Computed values

Q³ α-cristobalite SiO2(101) surface (4.9 SiOH nm⁻²), band of the O-H stretch of weakly hydrogen-bonded OH bonded to Si (the lower in wavenumber of 2 such; 3 modes per cell) at the reacting site before the step O-SiMe3* + Al2Me6 → O-Al2Me5* + SiMe4 (earlier: SiMe3(NMe2) binds at O-H and loses NMe2 as HNMe2), 1.6 nm² cell by rev-vdW-DF2 (remark: such values missed their lab check in r2SCAN+rVV10) → intensity-weighted mean harmonic frequency 3535 cm-1
hydroxylated m-HfO2(-111) with 2.3 terminal and 2.3 bridging OH groups per nm², band of the Ta-O stretch of O bonded to Hf and Ta (one mode per cell) at the reacting site after the step O-H* + TaCl5 → O-TaCl4* + HCl, 1.3 nm² cell by r2SCAN+rVV10 (remark: such values missed their lab check in r2SCAN+rVV10; the product may have lower forms) → harmonic normal-mode frequency 808 cm-1, harmonic freq. (deuterated, H → D) 809 cm-1
β-Si3N4(0001) with 6.0 NH2 and 6.0 NH per nm², band of the wag of NH2 bonded to Hf (mixed with the torsion of NH2 bonded to Hf; the higher in wavenumber of 2 such; one mode per cell) at the reacting site after the step N-Hf(NH2)(NMe2)2* + NH3 → N-Hf(NH2)2(NMe2)* + HNMe2 (earlier: Hf(NMe2)4 binds at N-H and loses NMe2 as HNMe2, then NH3 replaces the grafted group's NMe2 with NH2, releasing HNMe2), 1.5 nm² cell by r2SCAN+rVV10 (remark: such values missed their lab check in r2SCAN+rVV10; the product may have lower forms) → harmonic normal-mode frequency 414 cm-1, harmonic freq. (deuterated, H → D) 330 cm-1
2H-molybdenum(IV) sulfide (No. 194), O on the S site next to Se on the S site (O(S)–Se(S)), 2H polytype, at the measured lattice, charge 0, C1 symmetry, local vibrational mode: the 3rd highest of 4 by r2SCAN (remark: may lie within the host's longitudinal optical band) → mode frequency (harmonic) 485 cm-1
gallium(III) nitride, B on the Ga site next to S on the N site (B(Ga)–S(N)), charge +1, Cs symmetry, local vibrational mode: the 2nd highest of 8 by r2SCAN → mode frequency (harmonic) 795 cm-1, harmonic local-mode frequency with boron-10 substituted for the defect's boron-11 atom 817 cm-1
Si(100)-(2×1)-H phase with all dimers doubly occupied as H–Si–Si–H, band of the rock of CH3 bonded to C (mixed with the motion of the slab's own bonds; skeletal bend at Mo bonded to three N and Si; the 5th highest in wavenumber of 5 such; one mode per cell) at the reacting site after the step Si-H* + Mo(NtBu)2(NMe2)2 → Si-Mo(NtBu)2(NMe2)* + HNMe2, 1.2 nm² cell by r2SCAN+rVV10 (remark: the product may have lower forms; less sure, as it couples to atoms that were held) → harmonic normal-mode frequency 366 cm-1, harmonic freq. (deuterated, H → D) 311 cm-1
clean α-Al2O3(0001) surface, band of the symmetric C-H stretch of CH3 bonded to Si (2 modes per cell) at the reacting site after the step SiMe3Cl → SiMe3* + Cl*, 1.4 nm² cell by PBEsol (remark: such values missed their lab check in r2SCAN+rVV10; other bonds also changed, which the equation doesn't show; the product may have lower forms) → intensity-weighted mean harmonic frequency 2946 cm-1
clean Mo(110) surface, loss peak (mostly the C-H stretch of CH3 bonded to Mo and Si; the lower in wavenumber of 2 such) in the infrared difference spectrum (after less before, reacting groups only, field normal to the surface, 20 cm-1 line width) of the step F* + SiMe3* → SiMe3F (earlier: SiMe3F dissociates at its bond to F), 1.1 nm² cell by r2SCAN+rVV10 (remark: such values missed their lab check in r2SCAN+rVV10; the product may have lower forms) → harmonic normal-mode frequency 2672 cm-1
TiN(111) with a full layer of O on the sites of the next N layer and H on one O in three, band of the symmetric Ti-O stretch of O bonded to three Ti (the lower in wavenumber of 2 such; 7 modes per cell), 0.9 nm² cell by PBEsol (remark: such values missed their lab check in r2SCAN+rVV10; an idealized termination) → intensity-weighted mean harmonic frequency 526 cm-1
bixbyite In2O3 (Ia-3), Si on In's site next to interstitial O, charge -1, C1 symmetry, local vibrational mode: the 2nd highest of 6 found about its light atoms, mainly a stretch of O-Si by PBEsol at r2SCAN's lattice (remark: its lab check passed, but had no case like this; further local modes may be missing) → mode frequency (harmonic) 884 cm-1
gallium(III) arsenide, O on the As site next to Si on the Ga site (O(As)–Si(Ga)), charge 0, Cs symmetry, local vibrational mode: the 3rd highest of 4 by RPBE at r2SCAN's lattice → harmonic vibrational frequency (64-site supercell, single k-point) 361 cm-1
amorphous InGaZnO4 surface carrying 6.9 × 10¹⁴ OH/cm², band of the Ga-O stretch of O bonded to three Ga and Zn (mixed with the Zn-O stretch of O bonded to three Ga and Zn; one mode per cell) at the reacting site before the step O-GaMe2* + H2O → O-GaMe(OH)* + CH4 (earlier: GaMe3 binds at O-H and loses Me as CH4), 1.2 nm² cell by r2SCAN+rVV10 (remark: such values missed their lab check in r2SCAN+rVV10; one small patch, and a learned potential made the glass; less sure, as it couples to atoms that were held) → harmonic normal-mode frequency 511 cm-1, harmonic freq. (deuterated, H → D) 489 cm-1
wurtzite AlN (P63mc), B on Al's site next to interstitial N, charge +2, Cs symmetry, local vibrational mode: the 5th highest of 5, in a phonon gap by r2SCAN (remark: its lab check passed, but had no case like this) → mode frequency (harmonic) 592 cm-1, harmonic local-mode frequency with boron-10 substituted for the defect's boron-11 atom 596 cm-1
hydroxylated hexagonal La2O3(0001) surface with 10.0 OH/nm², band of the bend of OH bonded to three La (mixed with the bend of OH bonded to Hf and two La; the 3rd highest in wavenumber of 3 such; 6 modes per cell) at the reacting site after the step O-H* + HfCl4 → O-HfCl3* + HCl, 1.2 nm² cell by PBEsol (remark: such values missed their lab check in r2SCAN+rVV10; one of several forms of this termination; the product may have lower forms; less sure, as it couples to atoms that were held) → intensity-weighted mean harmonic frequency 521 cm-1
zinc telluride, Al on the Zn site next to a Zn monovacancy (Al(Zn)–V(Zn)), charge -1, Cs symmetry, local vibrational mode: the 2nd highest of 3 by RPBE at r2SCAN's lattice → harmonic vibrational frequency (64-site supercell, single k-point) 293 cm-1
bare Ru(0001), band of the antisymmetric deformation of CH3 bonded to Ru and Si (mixed with the antisymmetric deformation of CH3 bonded to Si; the higher in wavenumber of 2 such; 2 modes per cell) at the reacting site after the step SiHMe3 → SiMe3* + H*, 1.0 nm² cell by PBEsol (remark: such values missed their lab check in r2SCAN+rVV10; the product may have lower forms) → intensity-weighted mean harmonic frequency 1369 cm-1
zinc(II) selenide, Al on the Zn site next to In on the Zn site (Al(Zn)–In(Zn)), charge 0, Cs symmetry, local vibrational mode: the 2nd highest of 3 by r2SCAN → mode frequency (harmonic) 326 cm-1, harmonic vibrational frequency (64-site supercell, single k-point) 330 cm-1
rhombohedral lanthanum aluminum oxide, Hf on the Al site next to an interstitial H atom (Hf(Al)–H(i)), charge +1, C1 symmetry, local vibrational mode: the 2nd highest of 4, mainly a stretch of Hf-H by r2SCAN (remark: may depend on the cell's size and k-points) → mode frequency (harmonic) 1062 cm-1
clean Ir(111) surface, band of the symmetric N-C stretch of CH3 bonded to N (4 modes per cell) at the reacting site after the step Ti(NMe2)4 → Ti(NMe2)3* + NMe2*, 1.0 nm² cell by PBEsol (remark: such values missed their lab check in r2SCAN+rVV10; the product may have lower forms) → intensity-weighted mean harmonic frequency 949 cm-1
zinc-blende SiGe (F-43m), B on Si's site next to interstitial O, an ordered alloy, charge -1, C1 but nearly Cs symmetry, local vibrational mode: the 3rd highest of 6, mainly a stretch of Ge-B by r2SCAN (remark: the structure may be metastable in r2SCAN; less sure, as it changed much with one k-point) → mode frequency (harmonic) 542 cm-1, harmonic local-mode frequency with boron-10 substituted for the defect's boron-11 atom 567 cm-1